At the HISS level, N on O's site with added F near the interface of amorphous SiO2 on amorphous InGaZnO4 (model 2) (1.5 Å into the amorphous InGaZnO4 from interface 1) (remark: one site in one model; includes a wider rearrangement of the stack; the same calculation in HSE06 missed its lab check) shows a defect level (+2/0) above EV of a-InGaZnO4 of 1.84 eV.

According to TASK, oxygen vacancy near the a-Al2O3/a-InGaZnO4 interface (2.0 Å into the a-Al2O3 from interface 1) (remark: one site in one model; one charge is only metastable; a lower structure may be missing; the same calculation in HSE06 missed its lab check) has a defect level (+2/+1) above EV of a-InGaZnO4 of 2.71 eV.